Calculations on a Si atom occupying an O lattice site (Si_O) in wurtzite ZnO in P63mc (growth conditions chosen to minimise the dopant's formation energy, chemical potentials of -2.73 eV (Si) and -3.28 eV (O) referenced to the elements) with r2SCAN with HSE06 band edges (remark: not checked against measurements) yield a charge-state +2 formation energy (E_F at the VB maximum) of 0.61 eV. Calculations on a Ge vacancy (charge -1; spin moment 1 μB; 2.1 Å into the Si0.75Ge0.25 from the interface; nearest its centre are Si at 0.8 Å, Si at 2.1 Å and O at 2.2 Å) in a stack of SiO2 on Si0.75Ge0.25(001) strained to Si with PBEsol on HSE06 geometries (remark: atoms' shifts narrowly missed their lab check; one small model of the interface; the alloy is an ordered stand-in) yield an initial-state Si 2p core-electron binding energy shift (ΔCEBE) induced by the defect on one atom lying 4.1 Å from its centre, the lower in value of 2 classes at that radius of -0.36 eV and an initial-state Si 2p BE shift due to the defect for the atom with the higher of 2 distinct values 4.1 Å from its center of -0.25 eV. Calculations on a single H adatom on bare NiSi(010), in the setting Pnma, whose b is the shortest axis with transition-state theory on RPBE with r2SCAN+rVV10's prefactor (remark: the same calculation in r2SCAN+rVV10 missed its lab check on barriers; probably depends on the cell's size; the thin slab distorts; the surface is metastable, as it has a lower form) yield a per-path rate constant for hopping in the lowest-barrier direction at 25 °C of 90 s⁻¹, a per-path rate constant for hopping in the lowest-barrier direction at 100 °C of 15000 s⁻¹, a per-path rate constant for hopping in the lowest-barrier direction at 250 °C of 5.6e+06 s⁻¹ and a per-path rate constant for hopping in the lowest-barrier direction at 400 °C of 1.5e+08 s⁻¹. Calculations on polar orthorhombic (Pca21) Hf0.5Zr0.5O2 with Sr on 6.25% of the cation sites and W on 6.25% of the cation sites (unstressed, one Hf14Zr14Sr2W2O64 SQS, +P to −P along the lowest unconstrained path located, 32 f.u. switched) with HSE06 on r2SCAN+rVV10 geometries (remark: not checked against measurements) yield a switching barrier E_b of 3.6 meV per formula unit. Calculations on the reaction Se-Se + HCl → Se-Cl + H-Se of one molecule with one Se-Se bond in amorphous phase of As2Se3 (at one 2.35 Å bond picked as typical, with the attacked Se bonded to 1 Se and 1 As, and the leaving Se to 1 Se and 1 As at an angle of 103° to the bond, with the molecule beside it, before it reacts) with r2SCAN+rVV10 (remark: a learned potential made the glass) yield an attacked-Se Bader charge of -0.15 e, a Bader effective charge of the departing Se atom of -0.17 e, a net Bader charge on the reacting molecule's Cl of -0.45 e and a Bader charge of the transferred hydrogen of 0.34 e. With rev-vdW-DF2//r2SCAN+rVV10, we obtain for the etch step HF(g) → F (on 3 Ni) + H (on 3 Ni) (HF breaking its H-F bond) on uncovered Ni(111) surface (in-plane supercell area: 0.83 nm2) (remark: not checked against measurements) an E_a from the adsorbed state of 0.51 eV, a TS energy relative to separated reactants of 0.39 eV, an E_a,rev of 1.03 eV and a largest cumulative energy rise between any state and a later one on the reaction pathway of 0.51 eV. With harmonic transition-state theory on r2SCAN+rVV10//rev-vdW-DF2, we obtain for the reaction Mo(C6H6)2* → Mo(cyclo[CCHCHCHCHCH])(C6H6)* + H* on Si-terminated tetragonal MoSi2(112) precovered with 19.4 Mo per nm² (periodic surface cell of 1.65 square nanometres) (remark: the same calculation in rev-vdW-DF2 missed its lab check on clean surfaces' barriers; the surface itself rearranges; an adsorbed state may be short-lived; the barrier may be far too high, as the path may not begin at the reactant's lowest pose; may be too fast, as any rise to the separated fragments isn't counted) a log10 k_fwd (s⁻¹) at 200 °C of -2.9, a log10 k_fwd (s⁻¹) at 300 °C of 0.0 and a log10 k_fwd (s⁻¹) at 400 °C of 2.0. Calculations on a Zn atom (bonded to 4 O; 3.18 Å from the defect) at interstitial H (charge -1; as a hydroxyl; nearest metals Zn at 2.5 Å, Zn at 2.6 Å, Zn at 2.7 Å, In at 2.9 Å and Zn at 3.2 Å) in amorphous In-Zn-O with In:Zn = 1:1 with r2SCAN meta-GGA (remark: such values missed their lab check; a learned potential made the glass; it may ionize in a larger cell; metals trap two of the electrons, and in HSE06 such forms are almost never as stable as charge +1) yield a C_Q(⁶⁷Zn) of 19.8 MHz and a quadrupolar asymmetry parameter η_Q of 0.48. With r2SCAN meta-GGA, we obtain for Pca2₁ Hf0.25Zr0.75O2 with 6.25% Y on cation sites, compensated by vacancies on 1.56% of O sites (zero stress, single Zr23Hf7Y2O63 SQS, single domain, axis 1 ∥ long axis, axis 3 ∥ P (fluorite reference)) (remark: not checked against measurements) a piezoelectric charge constant d33 of -1.7 pm/V, a piezoelectric charge constant d31 of -2.8 pm/V, a piezoelectric charge constant d32 of -2.8 pm/V, a piezoelectric charge constant d15 of -3.2 pm/V, a piezoelectric charge constant d24 of 8.1 pm/V and an effective thin-film piezoelectric constant d33,f, clamped in plane, along c of -3.43 pm/V. Calculations on an interstitial H atom neighboring an Y atom occupying a Hf lattice site (H_i–Y_Hf) in o-HfO2 in Pca21 (most favourable atomic arrangement for each defect charge) with DD-r2SCAN (remark: not checked against measurements) yield a lowest principal value of the defect elastic dipole, q = -2, Fermi energy at the valence-band maximum (expansion positive) of 6.8 eV, a median eigenvalue of P_ij for q = -2 and E_F = E_v (positive = lattice expansion) of 12.4 eV and a largest elastic dipole eigenvalue at charge -2, Fermi energy at the valence-band maximum (positive if the lattice expands) of 24.9 eV. With r2SCAN+rVV10 + harmonic transition-state theory on rescaled r2SCAN geometries and vibrations, we obtain for N migration by the interstitial mechanism in NiSi2 in Fm-3m (remark: not checked against measurements) a log₁₀ D (D in m²/s) at 100 °C of -11.0, a log₁₀ D (D in m²/s) at 400 °C of -8.8, a log₁₀ D (D in m²/s) at 800 °C of -8.1, a diffusion activation energy Q (from the slope of the Arrhenius plot at 400 °C) of 0.32 eV and a log10 of the diffusion pre-exponential factor D_0 (m²/s) at 400 °C of -6.4. Calculations on the RuAl(110)-supported Ti_3 cluster (bare support) (lowest-energy structure found, unreacted with the surface) with RPBE (remark: the same calculation in r2SCAN+rVV10 missed its lab check) yield an island binding energy per atom with respect to well-separated adatoms (> 0 if bound) of -0.23 eV, a dissociation energy for loss of one atom as an isolated adatom of -0.46 eV, an excess energy per atom relative to the bulk metal of -0.33 eV and an E_bind per atom, free-atom reference (positive = stable) of 5.14 eV. With r2SCAN+rVV10, we obtain for adsorbed SiH2I2 on rutile TiO2(110) after chlorination to 2.6 terminal plus 2.6 bridging Cl per nm² (associative (non-dissociative) adsorption at 0.87 nm⁻²) a deformation energy of the surface of 0.11 eV, an E(adsorbate in adsorbed geometry) − E(relaxed free adsorbate) of 0.02 eV, an adsorbate-surface interaction energy relative to the deformed fragments of -0.94 eV, an E_c^nl contribution to E_ads of -0.52 eV, a change in zero-point energy upon adsorption of 0.02 eV and a highest harmonic vibrational frequency of the adsorbate of 2298 cm-1. Calculations on a Ga dangling bond back-bonded to three N atoms near the Al2O3/Al0.25Ga0.75N(0001) interface (0.9 Å into the Al0.25Ga0.75N from interface 1, the Ga face, (0001), of Al0.25Ga0.75N against Al2O3, total charge 0, reaction: among the atoms of Ga-F + H2O, a step that breaks Ga-F, O-Al, Al-F and O-H and forms O-H, Al-O and Al-F) with r2SCAN meta-GGA (remark: one path at one site in one model; a more direct path may be much lower; not checked against measurements) yield an activation energy of the reverse reaction of 1.04 eV. Calculations on B interfacial diffusion along the coincidence boundary between Ir(111) and 3C-SiC(111) terminated by Si (near-coincidence 4:3 cell, rotated through 30°, SiC layer under 1.9% and 1.9% in-plane strain) with r2SCAN meta-GGA (remark: this method missed its lab check; an idealized interface) yield a B_i migration barrier, [-101] direction of 2.16 eV and a B_i migration barrier, [1-21] direction of 2.16 eV. With LAK on r2SCAN geometries, we obtain for an O atom (bonded to 4 In; 3.83 Å from the defect) at interstitial H (charge -1; as a hydroxyl; nearest metals Ga at 2.3 Å, In at 2.3 Å, In at 2.6 Å, In at 2.9 Å and Ga at 2.9 Å) in amorphous oxide with a metal composition of In:Ga:Zn = 3:2:1 (remark: such values missed their lab check; a learned potential made the glass; it may ionize in a larger cell; metals trap two of the electrons, and in HSE06 such forms are almost never as stable as charge +1) a ¹⁷O NMR quadrupolar coupling parameter C_Q of -2.00 MHz.